DFT results

[r2SCAN+U] Li2CrV3O8 in #12: volume expansion upon Mg insertion = 1.0 %, V_avg for Mg intercalation = 1.50 V, average Mg binding energy at interstitial sites = 3.00 eV/atom, incorporated Mg content x (atoms/f.u.) = 1, decomposition energy after filling with magnesium (negative if stable) = 64 meV/atom